First-principles data

AgGa3As2Se2 (P-4m2), temperature: 300, grain: 20 by Boltzmann equation in PET-MAD, on a structure that the potential relaxed and DFT didn't => κl,avg (grain size 20 nm, 300 K, MLIP-BTE) 1.439 W/(m·K)